{"compound": "an isolated pair of neutral Ne and As atoms", "system": "lowest electronic state found, positive if the As end is positive", "method": "scalar-relativistic r2SCAN", "dipole moment at a separation of 1.6 Å [D]": -2.62, "dipole moment at a separation of 1.8 Å [D]": -1.93, "dipole moment at a separation of 2 Å [D]": -1.67, "dipole moment at a separation of 2.2 Å [D]": -1.15, "dipole moment at a separation of 2.4 Å [D]": -0.76, "dipole moment at a separation of 2.6 Å [D]": -0.49}